r2SCAN+rVV10 gives SbBO₃ (P2₁/c, #14) a phonon cutoff frequency of 1391 cm^-1, a highest zone-center longitudinal optical phonon frequency of 1391 cm^-1, a phonon band centre of 496 cm^-1, a first-moment Debye temperature of 951 K, a maximum phonon gap width Δω_max of 245 cm^-1 and an energy of zero-point lattice vibrations of 92.2 meV atom⁻¹.